## Ni3Pt4Al (space group I4/mmm)
GGA-PBEsol results
minority-spin transport electron-phonon coupling constant: 0.39